Calculations on Bi₄Sb₂S₃ in P3̄m1 with HSE06+D3 (remark: without LO-TO splitting) yield a highest zone-center phonon of 231 cm⁻¹.